Calculated properties

alpha-germanium nitride, -0.8% biaxial strain parallel to (0001) | PET-OMAD-S (machine-learned potential) | volume per atom 12 Å3/atom
MgSiO3 (space group R32), +2.4% uniaxial strain along [1-100] | PBEsol+D3 (remark: doubtful) | hole effective mass mh* harmonically averaged over directions 2.529 m0
Ge2Ga2Te5 (space group No. 164), -1.6% biaxial strain parallel to (0001) | rev-vdW-DF2 | volume per atom 27 Å3/atom
Ga2Al2N3As (space group Pm) | DFT-r2SCAN | N(E) within ~0.2 eV of EF 0.035 states/eV per atom
Sn2Ni2CuAg3 (space group No. 6), -1% biaxial strain parallel to (001) | DFT-PBEsol | lattice parameter a 6.599 Å | cell parameter along the b axis 4.214 Å | c lattice constant 8.862 Å | mass density 10.00 g/cm^3 | mean distance to the closest neighbouring atom 2.620 Å | shortest bond length from Ni to its first coordination sphere 2.502 Å
SiH (space group No. 164), -1% biaxial strain parallel to (0001) | GW (G₀W₀@PBE) | calculated minimum vertical band gap 3.325 eV
Nb2Ta4N3 (space group No. 8), +1% biaxial strain parallel to (001) | DFT-r2SCAN | maximum distance from Ta to its first-shell neighbors 2.170 Å | lattice strain Δd/d0 of the (001) planes -0.823 %
WMoTe4 (space group P-3m1), -1.6% biaxial strain in the (0001) plane | DFT (LDA) | electron band mass 0.44 m0